Simulation summary

formula & space group & system & method & barrier for electrons from rutile TiO2 by HSE06 at the most stable face [eV] & barrier for holes from rutile TiO2 by HSE06 [eV] & limiting barrier from rutile TiO2 by HSE06 [eV] \\
\hline
triclinic Hf2Br6Cl(001) surface & P-1 & against: TiO2 & band alignment (HSE06, as a correction to r2SCAN+rVV10) & 1.02 & -3.21 & -3.21 \\